Calculated properties

Calculations on the N_O-V_Y associate in C-type Y2O3 (charge -3, C1 symmetry) with r2SCAN yield an average distance between the defect N atom and 2 neighboring Y atoms of 2.226 Å and a net integrated spin magnetization of 1 μB.